According to PBEsol+DMFT at 600 K, paramagnetic, rhombohedral MgTi2O4 (R3m) (double counting: following, bands: pbesol, kelvin: 600) has a band gap of the paramagnetic state from DMFT of 0.0 eV, an effective mass enhancement from dynamical mean-field theory of 1.91, a DMFT-calculated electronic heat capacity coefficient per f.u. of 21.8 mJ/(mol K²), a DMFT persistent local moment of 0.48 Bohr magnetons and an instantaneous local moment (DFT+DMFT) of 1.355 Bohr magnetons.

According to r²SCAN, monoclinic Na4P2S6 (C2/m) has a ρ of 2.11 g/cm3, an energy relative to the most stable decomposition products of -51 meV per atom and a cohesive energy of the solid of 3.41 eV atom⁻¹.